First-principles data

Si on P's site in zinc-blende BP [F-43m] (charge -1, no free-carrier scattering, 1e20 defects/cm³) was studied in HSE06 (partly with r2SCAN force constants) + T-matrix and Boltzmann transport (remark: the same calculation in r2SCAN missed its lab check on dopants that give free carriers; the change in the bonds probably reaches beyond the atoms calculated), where its mean phonon relaxation rate due to defect scattering at 1.5 THz equals 0.0017 ns⁻¹, its mean phonon relaxation rate due to defect scattering at 2 THz equals 0.0053 ns⁻¹, its mean phonon relaxation rate due to defect scattering at 3 THz equals 0.026 ns⁻¹, its mean phonon relaxation rate due to defect scattering at 4 THz equals 0.085 ns⁻¹, its mean phonon relaxation rate due to defect scattering at 6 THz equals 0.86 ns⁻¹ and its mean phonon relaxation rate due to defect scattering at 8 THz equals 6.9 ns⁻¹.

Within RPBE//rev-vdW-DF2, adsorbed N2H4 on Ir(211) (remark: the same calculation in rev-vdW-DF2 missed its lab check) is found to have an adsorbate binding energy (negative = attractive) of -1.23 eV and a formation energy w.r.t. NH3(g) + H2(g) of 0.78 eV.

A surface Mo atom (bonded to 10 Mo, and to 2 C of the adsorbate; 0.1 Å above the adsorbate-free surface's top heavy atom; one of 2 alike) beside intact adsorbed RuCp2 on bare (110)-oriented molybdenum surface (areal coverage of 0.89 per square nanometer) was studied in r2SCAN ΔSCF on r2SCAN+rVV10 geometries (remark: its lab check passed, but had no case like this; partly dissociated, with a bond stretched by over 18%), where its Mo 3d5/2 core-electron binding energy (CEBE) from EF on a scale anchored to one measured line equals 227.79 eV, its ΔEB(Mo 3d5/2) relative to the substrate line equals -0.10 eV, its ΔBE_initial(Mo 3d5/2) vs. substrate peak equals 0.05 eV and its final-state component of the Mo 3d5/2 CLS (referenced to the substrate line) equals -0.15 eV.

Interstitial H (H_i) in m-ZrO2 (charge 0, spin 1/2, about C1 symmetry, nucleus: Zr with 7 O at 2.05 to 2.29 Å, 3.32 Å from the atom with the most spin) was studied in DD-PBE0 on HSE06 geometries (remark: not checked against measurements; this charge is never the stable one), where its ⁹¹Zr quadrupole coupling constant CQ equals -21.4 MHz.